DFT results

* GaAlTe<sub>2</sub>, Zn<sub>Ga</sub> center in a sheet, under -0.8% of biaxial strain in its plane, 1 in 9: DFT (PBEsol) cell length a 4.014 Å, thickness between the outermost atoms 5.159 Å, average distance from the impurity site to the 4 nearest atoms 2.561 Å, per-atom area change ΔA/A<sub>0</sub> 0.000 %
* Mo, neutral N<sub>i</sub> center, 32-atom cell, from the pure elements: PET-OMat-S (machine-learned potential) energy of formation 0.4 eV
* monoclinic YSc<sub>2</sub>AlN<sub>4</sub> (space group Cm, No. 8), (010) surface plane, 6.3 Å film: revPBE electron affinity χ 1.6 eV
* hexagonal MoP (space group P6<sub>3</sub>/mmc, No. 194): DFT-LDA electronic density of states near the Fermi level (within about 0.2 eV) 0.433 states/eV per atom, average Fermi velocity 5.957 10⁵ m/s
* monoclinic TiSiN<sub>2</sub>O (space group Cc, No. 9), neutral V<sub>O</sub> center, 40-atom cell: DFT (PBEsol) average nearest-neighbor outward relaxation at the defect site -0.217 Å, maximum change in position of a host atom 0.287 Å
* Mo2Re (space group Fmmm), (100) surface, 6.2 Å film: DFT (PBEsol) vacuum work function 4.1 eV
* orthorhombic HfPdSi (space group Pnma, No. 62), (001) surface plane, 7.6 Å film: DFT (PBE) average nearest-neighbour interatomic distance 2.578 Å, distance between the top and bottom atomic planes of the slab 6.159 Å, minimum interatomic distance 2.482 Å
* Cd2SSe (space group P3m1), (11-20) surface, 8.6 Å film: revPBE+D3(BJ) computed min. direct gap 1.831 eV